We ran PBEsol on the platinum indium germanide Pt4In3Ge (I4/mmm) and found that its formation energy is -0.31 eV/atom. We ran BEEF-vdW on In5Al3As4Sb4 (R3m) and found that its formation energy is -0.18 eV/atom. We ran optPBE-vdW on NpIn3 (Pm-3m) and found that its formation energy is -0.06 eV/atom. We ran RPA@r2SCAN on Cu3Au-type TaIr3 and found that its formation energy is -0.73 eV/atom.